Calculated properties

Q: What does DD-RSH-CAM give for O on As's site in luzonite Ga3AlAs4 (P-43m) (an ordered alloy) (remark: this method missed its lab check)?
A: The transition level ε(+/−) measured from the VBM is 1.03 eV and the transition level ε(+/−) measured down from the CBM is 0.87 eV.

Q: What does r²SCAN+rVV10 give for one Li adatom on freestanding perfect 1H-MoS2 monolayer with the in-plane lattice expanded by 6% biaxially (remark: this method missed its lab check)?
A: The binding strength at the deepest site, measured from the isolated atom (positive if bound) is 2.81 eV, the penetration transition-state energy vs. free atom is 0.19 eV, the energy at the most stable site relative to bulk Li is -1.18 eV and the transition-state energy for passing through the sheet, relative to bulk Li is 1.81 eV.

Task: estimate the HSE06 on r²SCAN+rVV10 geometries result for wurtzite AlN with Be on 16.7% of the cation sites and Sn on 16.7% of the cation sites (stress-free, one quasi-random Al32Be8Sn8N48 cell, uniform polarization reversal through the layered hexagonal structure) (remark: not checked against measurements).
Answer: energy barrier to polarisation reversal, ΔEb 290.6 meV per formula unit

Q: What does r²SCAN ΔSCF on r²SCAN+rVV10 geometries give for a Zr atom (in H2O2Zr; bonded to 2 O, and to 2 O of the surface) of the adsorbed product of the step O-H* + O-Zr(OH)3* → (O)2Zr(OH)2* + H2O (earlier: ZrCl4 binds at O-H and loses Cl as HCl, then H2O replaces the grafted group's Cl with OH, releasing HCl (three times)) on hydroxylated monoclinic HfO2(-111), with 2.3 terminal OH and 2.3 bridging OH per nm² (coverage 0.76 per nm²) (remark: its lab check passed, but had no case like this; its calibration, in a metal, may not carry over; the product may have lower forms; less sure for a transition metal in a compound)?
A: The EB(Zr 3d5/2) (adsorbate-free surface E_vac = 0, calibrated to one experimental line) is 186.94 eV.

Task: estimate the ωB97X-D3(BJ) result for the gas-phase ligand-exchange reaction IrH(CO)4 + SiH3N(CH3)2 → Ir(N(CH3)2)(CO)4 + SiH4.
Answer: r(Ir–N) for the bond formed in the first product 2.10 Å, Mayer bond order of the new Ir-N bond in the first product 0.69, Hirshfeld atomic charge of iridium in product 1 0.09 e, r_Si–H (new bond in product 2) 1.48 Å, BO_Mayer(Si–H) of the new bond in product 2 0.96 and Hirshfeld partial charge q(Si) in the second product 0.29 e

Q: What does RPBE on rescaled r²SCAN geometries give for a substrate-free layer, 0.61 nm thick, parallel to the (112) plane of Pt2Si (I4/mmm, no. 139) (at 300 K, for charge transport in the [1-10] direction in a slab of 3 atomic planes) (remark: not checked against measurements)?
A: The Sharvin conductance per unit width is 2.44 G₀/nm, the Sharvin conductance per unit cross section GSh/A is 0.306 ×10¹⁵ S/m², the Sharvin conductance per unit area relative to the bulk value is 0.573 and the relative conductivity σ/σ_bulk (constant-τ approximation, same τ for both) is 0.308.

Task: estimate the r2SCAN result for Ga_Hf defect near the interface between amorphous HfO2 and the amorphous InGaZn4O7 beneath it (a-HfO2 side, 2.1 Å from interface 2, site with 8 O nearest neighbors) (remark: one site in one model; a metastable level in HSE06; the glass itself may hold the carrier; the same calculation in HSE06 missed its lab check).
Answer: Fermi level above the amorphous InGaZn4O7 VBM at which charge states 0 and -1 have equal formation energy 0.57 eV

Task: estimate the HSE06 on r²SCAN+rVV10 geometries result for α-PbO2-structured TiO2 with 1 Ce replacing Ti for every 16 formula units (fully optimized at 0 GPa) (remark: the same calculation in r2SCAN+rVV10 missed its lab check; the rutile cell can't hold a distortion that may lower it; these methods wrongly put other TiO2 phases below rutile; the α-PbO2-type cell's phonons weren't tested).
Answer: E − E_rutile -31.2 meV per formula unit

Task: estimate the LAK on r²SCAN geometries result for a Zn atom (bonded to 4 O; 3.26 Å from the defect) at interstitial H (charge +1; as a hydroxyl; nearest metals Zn at 2.4 Å, Ga at 2.4 Å, In at 2.4 Å, Zn at 2.6 Å and In at 2.7 Å) in amorphous phase of In-Ga-Zn-O with 2:1:3 cation stoichiometry (remark: such values missed their lab check; a learned potential made the glass; includes a lasting rearrangement of the glass).
Answer: C_Q (e²qQ/h) of ⁶⁷Zn 9.7 MHz

Q: What does HSE06 give for W substituting for Ga, with H added, near the a-Al2O3/a-InGa3Zn2O8 interface (distance from interface 1 into the amorphous InGa3Zn2O8: 6.4 Å) (remark: one site in one model; includes a wider rearrangement of the stack; an unsure charge correction; not checked against measurements)?
A: The binding energy versus interstitial H 5.5 Å into amorphous InGa3Zn2O8, positive if bound, p-type limit with EF at the a-InGa3Zn2O8 VBM is 0.26 eV, the binding energy versus interstitial H 5.5 Å into amorphous InGa3Zn2O8, positive if bound, EF at the center of the a-InGa3Zn2O8 band gap is 0.26 eV and the binding energy of H relative to interstitial H at 5.5 Å into the amorphous InGa3Zn2O8, positive for bound, EF at the a-InGa3Zn2O8 CBM is 0.47 eV.

Task: estimate the r²SCAN+rVV10 result for HNMe2 adsorbed on zinc-blende ZnS(110), with one H2S for each top Zn, a third of them split into SH and H (molecular adsorption, coverage 0.82 nm⁻²) (remark: the surface is metastable, as it has a lower form; at best metastable, as a reacted form is lower in r2SCAN+rVV10).
Answer: adsorption-induced deformation energy of the surface 0.02 eV, adsorbate strain energy (distortion/interaction analysis) 0.00 eV, interaction energy of the deformed adsorbate and surface -0.47 eV and nonlocal dispersion contribution to the adsorption energy -0.22 eV

Q: What does binary-encounter-Bethe (BEB) theory on Hartree-Fock orbitals with an ωB97M-V threshold give for gaseous Ge(NH2)(dmamp) (name: amido(1-dimethylamino-2-methyl-2-propoxo)germanium) (remark: not checked against measurements)?
A: The electron energy at the peak of the ionisation cross section is 76 eV.

Task: estimate the transition-state theory on HSE06-D3(BJ)//r²SCAN+rVV10 result for the reaction Bi (adatom) + Si (top layer) → Bi (top layer) + Si (adatom) (an adatom's exchange into the top layer) on clean Si(001)-(2×1) under −3.0% biaxial strain (2.22 nm² supercell) (remark: not checked against measurements).
Answer: log10 of k in 1/s for the activated step at a temperature of 400 °C 5.0, log10 of k in 1/s for the activated step at a temperature of 600 °C 6.9, log10 of k in 1/s for the activated step at a temperature of 800 °C 8.1 and log10 of k in 1/s for the activated step at a temperature of 1000 °C 8.9

Q: What does r²SCAN+rVV10 give for rock salt GaN with Li on 4.17% of the cation sites and Nb on 4.17% of the cation sites (stress-free, one quasi-random Ga44Li2Nb2N48 cell)?
A: The V/N_cation is 18.88 Å³.

Task: estimate the HSE06 result for the Ag_Si defect in Si (charge +1, spin 1, about Cs symmetry, nucleus: Si with 4 Si at 2.35 to 2.36 Å, 6.79 Å from the atom with the most spin, mean of 5 alike) (remark: the ground state is unsure; the isotropic part lacks core polarization).
Answer: ²⁹Si HFC Axx (principal value of smallest magnitude) -6.07 MHz, intermediate-magnitude principal value of the ²⁹Si hyperfine tensor -6.33 MHz and ²⁹Si HF tensor principal value Aii (largest in magnitude) -13.0 MHz

Task: estimate the HSE06 result for N on O's site near the interface of SiO2 on the polar faces of Al0.25Ga0.75N (5.5 Å into the amorphous SiO2 from interface 2, the N face, (000-1), of Al0.25Ga0.75N against SiO2, at a site bonded to 2 Si) (remark: one site in one model; not converged with the cell's size; an unsure charge correction; this method missed its lab check).
Answer: effective correlation energy U_eff at charge state +2 0.99 eV